Computed values

GaNbRh in No. 194 by r2SCAN meta-GGA (remark: metallic, and in good metals electrons carry most of the heat) -> B/G 2.84, vl 5.55 km/s, shear wave velocity 2.72 km/s, average speed of sound 3.05 km/s, Debye temperature (ΘD) 368 K, minimum lattice thermal conductivity 1.0 W/(m K)
AuBiCa2 in No. 123 by r²SCAN+rVV10 -> ε′(633 nm) -8.2, imaginary permittivity ε″ at 633 nm 16
O12Sc6Te in No. 148 by r²SCAN shifted to the HSE06 gap -> ordinary index no at 589 nm (E ⊥ c) 2.05, n (E ∥ c, λ = 589 nm) 2.02
Au3Ba2PdSn4 in No. 115 by r2SCAN meta-GGA -> ε′(633 nm) -4.4, imaginary permittivity ε″ at 633 nm 13
C12H22CdCl2N4S2 in No. 2 by r²SCAN + spin-orbit coupling -> valence-band spin splitting Δv 0.00 meV, α (VB spin splitting) 0.00 eV Å, SOC-induced conduction-band spin splitting 0.00 meV, CB spin-splitting coefficient α 0.00 eV Å
CaF6KMo in No. 163 by r²SCAN+U -> electric field gradient (EFG) Vzz at potassium nuclei -0.186 ×10²¹ V/m², quadrupole asymmetry parameter for potassium 0.00, unsigned quadrupole coupling constant (QCC) of K 0.271 MHz, position of the highest-frequency peak in the potassium NQR spectrum 0.135 MHz, electric field gradient (EFG) Vzz at calcium nuclei 2.92 ×10²¹ V/m², quadrupole asymmetry parameter for calcium 0.00
MgNbZr2 in No. 12 by r2SCAN meta-GGA -> electric field gradient (EFG) Vzz at magnesium nuclei -1.51 ×10²¹ V/m², quadrupole asymmetry parameter for magnesium 0.35, unsigned quadrupole coupling constant (QCC) of Mg 7.27 MHz, position of the highest-frequency peak in the magnesium NQR spectrum 2.13 MHz, electric field gradient (EFG) Vzz at zirconium nuclei 4.91 ×10²¹ V/m², quadrupole asymmetry parameter for zirconium 0.50
AuCClO in No. 63 by r²SCAN+rVV10 -> number of 5d electrons per gold atom in filled states 9.4, centre of gravity of the occupied Au 5d states with respect to the top of the valence band -3.26 eV, number of 2p electrons per carbon atom in filled states 2.1, centre of gravity of the occupied C 2p states with respect to the top of the valence band -6.71 eV, number of 2p electrons per oxygen atom in filled states 4.3, centre of gravity of the occupied O 2p states with respect to the top of the valence band -6.65 eV